Simulation summary

r2SCAN predicts that the (1 0 0) surface of tetragonal Al2GaMn [I4/mmm, No. 139] (7.5 Å thin film) has a surface energy of 1.4 J/m2.

r2SCAN gives rhombohedral PbSr4O6 [R-3c, No. 167] a volume of 16 Å³/atom.